Crystal & Space group & Theory & Remark & Bulk modulus K [GPa] \\
\hline
MgAlIn2 & I-4m2 & DFT-PBEsol & - & 50 \\
LuGeS & P4/nmm & DFT-HSE06 & - & 88 \\
SrLa2AlC & P4/mmm & DFT-HSE06 & - & 49 \\
Zr2MoPt & Fm-3m & DFT-PBEsol & - & 182 \\
KAg2Sb & Fm-3m & AM05 & - & 45 \\
ScIr3C & Pm-3m & DFT-PBEsol & - & 278 \\
Fr3CsBr4I4 & Amm2 & PET-MAD-S 1.6 (machine-learned potential) & - & 10 \\
WRu2Cu & P4/mmm & DFT-PBEsol & - & 266 \\
AgAlTe2 & P3m1 & DFT-PBEsol & - & 58 \\
Nb3Ag2 & I4/mmm & DFT-HSE06 & - & 149 \\
YHfPt4Si2 & P-6m2 & PET-OMat-S (machine-learned potential) & - & 160 \\
LiLaSTe & P3m1 & DFT-PBEsol & - & 37 \\
LiAl3As2Se2 & P-4m2 & DFT-PBEsol & - & 52 \\
Al7PSb6 & I-4m2 & PET-OMAD-S (machine-learned potential) & - & 55 \\
Rb2SrMgBi2 & P-4m2 & MACE-MPA-0 (machine-learned potential) & - & 16 \\
Ru3ZrSi2 & P-3m1 & PET-OMAD-S (machine-learned potential) & - & 238 \\
RbRhS2 & R3m & PET-MAD-S 1.6+D3(BJ) (machine-learned potential) & - & 71 \\
SrAlZn2Ga & Imm2 & DFT-PBEsol & - & 62 \\
ZrIr2Cu & P4/mmm & PET-OMat-S (machine-learned potential) & - & 211 \\
YHfAl6 & P-6m2 & DFT-PBEsol & - & 93 \\
MnPtH6 & R-3 & DFT-PBEsol & - & 40 \\
Hg4RhNi & I4/mmm & PET-OMat-S (machine-learned potential) & - & 82 \\
ordered Hf1.5Zr0.5N2Se & Cm & PET-OMat-S (machine-learned potential) & - & 153 \\
In2BPSb2 & I-4m2 & PET-OMAD-S (machine-learned potential) & - & 62 \\
AuGa4AlSb6 & P3m1 & DFT-PBEsol & - & 54 \\
Rb5CuO2Te & P4/mmm & DFT-PBEsol & - & 22 \\
SrZnSn & P6_3/mmc & DFT-HSE06 & - & 41 \\
MgHgZn2TeSe3 & Cm & DFT-HSE06 & - & 51 \\
SrSiTeO6 & P-6c2 & DFT-PBEsol & - & 116 \\
Co6ZnGaPb4 & P6/mmm & PET-OMat-S (machine-learned potential) & - & 93 \\
Ti4C3Si & Pmm2 & SevenNet-l3i5 (machine-learned potential) & doubtful: it relaxed to a cell whose proportions differ from the given one's by over 8% & 145 \\
Zr2CdN & Cmcm & DFT-PBEsol & - & 137 \\